First-principles data

When BaSr$_{2}$ZrAl$_{2}$O$_{9}$ (space group P-3m1, #164) (+0.5% equibiaxial strain in (0001)) is calculated with MS1, the density of states within about 0.4 eV of the Fermi level is 0.599 states/eV per atom.

We ran PBEsol on Nb3Mo2Co (space group P4/mmm) and found that its density of states within about 0.4 eV of the Fermi level is 0.916 states/eV per atom.

When TaNi$_{2}$Si$_{2}$ (space group Fmmm, #69) is calculated with LDA, the density of states within about 0.4 eV of the Fermi level is 0.513 states/eV per atom.

When Sr$_{3}$CaPt$_{4}$Ga$_{2}$ (space group C2, #5) is calculated with PBEsol, the density of states within about 0.4 eV of the Fermi level is 0.452 states/eV per atom, the shear modulus (Hill average) is 34.52 GPa, the Young's modulus (Hill average) is 90.07 GPa, the highest zone-centre vibration of the computed cell is 215.6 cm⁻¹, the energy of mixing from Ca2Pt2Ga and Sr2Pt2Ga in the Immm structure is 6.713 meV/atom and the Poisson's ratio (Hill average) is 0.305.

When Ga$_{2}$AlN$_{2}$P (space group P3m1, #156) is calculated with WC, the density of states within about 0.4 eV of the Fermi level is 0.063 states/eV per atom.

When Ca$_{2}$N$_{2}$Se (space group C2/c, #15) is calculated with OFR2, the density of states within about 0.4 eV of the Fermi level is 0.563 states/eV per atom.

We ran optB86b-vdW+SOC on Ti$_{2}$Fe$_{3}$S$_{4}$ (space group Cm, #8) and found that its density of states within about 0.4 eV of the Fermi level is 0.765 states/eV per atom, its largest spin moment on one atom is 2.536 μB and its largest orbital moment on one atom, in size is 0.070 μB.

We ran LDA (VWN) on Cu$_{10}$SnGe (space group C2/m, #12) (at p = 1.5 GPa) and found that its density of states within about 0.4 eV of the Fermi level is 0.287 states/eV per atom.

When La2PtGe3 (space group Pmm2) is calculated with r2SCAN, the density of states within about 0.4 eV of the Fermi level is 0.424 states/eV per atom.

We ran OFR2 on Ni2PtSe6 (space group R-3) and found that its density of states within about 0.4 eV of the Fermi level is 0.422 states/eV per atom.

We ran rVV10 on NbF$_{4}$ (space group P2$_{1}$/c, #14) (same cell size and shape as VF$_{4}$) and found that its density of states within about 0.4 eV of the Fermi level is 0.538 states/eV per atom and its highest zone-centre vibration of the computed cell is 643.6 cm⁻¹.

We ran HSE06 on PdGaO2 (space group R-3m) and found that its density of states within about 0.4 eV of the Fermi level is 0.081 states/eV per atom.

We ran LDA (VWN) on VPd$_{3}$ (space group P4/mmm, #123) and found that its density of states within about 0.4 eV of the Fermi level is 1.014 states/eV per atom.

We ran HSE06 on Ti$_{2}$Ni$_{2}$Pd (space group C2/m, #12) and found that its density of states within about 0.4 eV of the Fermi level is 0.527 states/eV per atom.

When HfVS2Se2 (space group P2/m) is calculated with r2SCAN, the density of states within about 0.4 eV of the Fermi level is 0.404 states/eV per atom, the spin polarisation near the Fermi level is 73.63 % and the largest spin moment on one atom is 1.310 μB.

We ran HSE12 on HfRh$_{2}$Zn (space group Immm, #71) and found that its density of states within about 0.4 eV of the Fermi level is 0.137 states/eV per atom.

We ran PBEsol on Cr3WSb8 (space group P422) (-1.2% biaxial strain in the (110) plane) and found that its density of states within about 0.4 eV of the Fermi level is 0.655 states/eV per atom, its spin polarisation near the Fermi level is 20.20 %, its largest spin moment on one atom is 2.765 μB, its energy relative to the unstrained cell is 3.779 meV/atom and its mean in-plane stress, positive in tension is -2.509 GPa.

We ran HSEsol on Ti5NbC2N4 (space group Amm2) and found that its density of states within about 0.4 eV of the Fermi level is 0.327 states/eV per atom.

We ran PBEsol on Au$_{2}$InBS$_{4}$ (space group I-4, #82) and found that its density of states within about 0.4 eV of the Fermi level is 0.130 states/eV per atom and its highest zone-centre vibration of the computed cell is 589.4 cm⁻¹.

When ScRhFeCd (space group I-4m2, #119) is calculated with HSE06 (remark: doubtful: it relaxed to a cell whose proportions differ from the given one's by over 8%), the density of states within about 0.4 eV of the Fermi level is 0.388 states/eV per atom, the spin polarisation near the Fermi level is -12.48 % and the largest spin moment on one atom is 3.151 μB.

When MnNiTe$_{4}$ (space group P2/m, #10) is calculated with BEEF-vdW, the density of states within about 0.4 eV of the Fermi level is 0.630 states/eV per atom, the spin polarisation near the Fermi level is -8.64 % and the largest spin moment on one atom is 3.004 μB.

When W$_{3}$HfSe$_{4}$Te$_{4}$ (space group Pmm2, #25) is calculated with rVV10, the density of states within about 0.4 eV of the Fermi level is 0.379 states/eV per atom, the shear modulus (Hill average) is 24.84 GPa, the Young's modulus (Hill average) is 62.26 GPa and the Poisson's ratio (Hill average) is 0.253.

We ran SG4 on CaMnRhP$_{2}$ (space group I-4m2, #119) and found that its density of states within about 0.4 eV of the Fermi level is 0.525 states/eV per atom.

We ran PBEsol on CuAu3Sb8 (space group C2/m) and found that its density of states within about 0.4 eV of the Fermi level is 0.417 states/eV per atom, its shear modulus (Hill average) is 20.76 GPa, its Young's modulus (Hill average) is 57.40 GPa, its highest zone-centre vibration of the computed cell is 185.7 cm⁻¹, its energy of mixing from CuSb2 and AuSb2 in the Pnnm structure is -2.279 meV/atom and its Poisson's ratio (Hill average) is 0.383.